| Compound | Symmetry | Case | Method | Remark | Result | expt. |
|---|---|---|---|---|---|---|
| (100) ordered Mg0.5Hg0.5Te surface | I-42d | - | r2SCAN+rVV10 | - | surface energy 0.37 J/m2 | - |
| Ga4La2O9 | Pbam | - | DD-RSH-CAM with spin-orbit coupling | - | theoretical excess of the least direct gap over the band gap by DD-RSH-CAM 0.01 eV | - |
| L12 GaFe3 | - | - | DFT-r2SCAN | - | bulk modulus 175 GPa | - |
| V2NbO6 | P1 | - | r2SCAN+U | - | bulk modulus 150 GPa | - |
| Al5Co6Fe | P-3m1 | - | DFT-r2SCAN | - | bulk modulus 190 GPa | - |
| (130) InZnPd surface | Cmcm | - | DFT-r2SCAN | - | surface energy 0.95 J/m2 | - |
| manganese | Im-3m | - | DFT-r2SCAN | - | largest atomic moment 3.83 μB; magnetisation 0.00 T; size of the spin polarisation at Fermi level 0.00 %; lead of parallel spins over the best other order -259 meV per magnetic atom | Mn (γ): ordered moment = 2.4 μB (for Mn, antiferromagnetic) |
| CaGaO4B | Ccc2 | - | DFT-HSE06 | - | theoretical band gap 5.82 eV | - |
| chalcopyrite cadmium germanium arsenide | - | - | the study of doping limits (r2SCAN, against HSE06's band edges) | - | n-type doping limit below the conduction-band bottom -0.61 eV; p-type doping limit above the valence-band top -0.31 eV; lower doping limit -0.61 eV | - |
| Sn2BeMgP4 | I-4 | vanadium at the Sn position | the study of a defect (r2SCAN, along one configuration coordinate) | - | width of the defect's emission band at half its height, at 300 K 0.24 eV; defect's Huang-Rhys factor 4.5 | - |
| HfZnN2 | R-3m | spin-unpolarized | DFT-r2SCAN | - | density 10.14 g/cm³; cohesive energy 5.42 eV/atom | - |
| BiGeTe3 | P-31m | - | HSEsol | - | formation energy -0.18 eV/atom | - |
| AlB2-type TaB2 | P6/mmm | - | DFT-PBEsol | - | formation energy -0.72 eV/atom | formation enthalpy = -209.2 kJ/mol (hexagonal, 298 K) |
| Zn2Ba2P3 | C2/m | H(i) | r2SCAN+rVV10 | in a cell of 28 atoms, may include the filling of a band | binding energy of one added H atom -0.57 eV | - |
| Bi2TcSc6 | P-62m | - | DFT-r2SCAN | - | volume 23.4 Å³/atom | - |
| Zn2Pt3Sr | P6/mmm | - | DFT-r2SCAN | - | net magnetic moment 0.00 μB/atom | - |